| Compound | Symmetry | System | Functional | Result |
|---|---|---|---|---|
| Ba3Ge5 | Cmcm | (110) surface | LDA | surface energy 0.7 J/m2 |
| Li₃Zn₂SbO₆ | C2/m, #12 | - | r2SCAN | energy of the cheapest swap of two unlike atoms 0.22 eV |